First-principles data

Co9ZnGe2 (space group P63/mmc)
functional: DFT (r2SCAN)
enthalpy of formation: 0.04 eV atom⁻¹

orthorhombic As1 Cd1 In1 Te1 (space group Pmn21)
functional: r2SCAN+rVV10
enthalpy of formation: -0.41 eV atom⁻¹

γ-Ag2WO4
functional: DFT (r2SCAN)
enthalpy of formation: -1.40 eV atom⁻¹
experiment: Ag2WO4 (phase not stated): formation enthalpy = -221.2 kcal/mol (298 K)

Nb3S4 (space group P-1)
functional: r2SCAN+rVV10
enthalpy of formation: -1.28 eV atom⁻¹

rhombohedral Al1 Mg1 Sb1 Se1 (space group R3m)
functional: r2SCAN+rVV10
enthalpy of formation: -0.79 eV atom⁻¹

orthorhombic Fe1 Gd1 Sc30 Se32 Te16 (space group Pmm2)
functional: r2SCAN+rVV10
enthalpy of formation: -1.71 eV atom⁻¹

monoclinic Cl6 Cu1 Ru2 (space group Cm)
functional: DFT (r2SCAN)
enthalpy of formation: -0.68 eV atom⁻¹

orthorhombic La4 Pt1 Se3 (space group Cmmm)
functional: r2SCAN+rVV10
enthalpy of formation: -1.99 eV atom⁻¹